KMo3Se3 (P6_3/m, no. 176) was studied in DFT (r2SCAN), where its magnetic moment equals 0.00 Bohr magnetons per atom.